First-principles data

Within r²SCAN, Li2Si4O9 [C2, no. 5] is found to have a heat of formation of -2.85 eV/atom.
Within HSEsol, CsCu2Sb [I41/amd, no. 141] is found to have a calculated min. direct gap of 1.62 eV and a mass per unit volume of 4.81 g/cm3.